Computed values

Rb$_3$YCl$_6$ [R-3]
functional: HISS
lowest q = 0 optical phonon frequency ν$_{opt}$ (minus sign if imaginary): 49.32 cm-1

Sr4SbPBr2 [I-4m2], at 4 GPa
functional: optB88-vdW
computed lowest direct band-gap energy E$_{dir}$: 1.194 eV

ZnInGaSe4 [I-4]
functional: WC
computed lowest direct band-gap energy E$_{dir}$: 0.942 eV

ordered Zn$_{0.5}$Hg$_{0.5}$Se$_{0.25}$S$_{0.75}$ [P1]
functional: DD-r2SCANH
computed lowest direct band-gap energy E$_{dir}$: 1.834 eV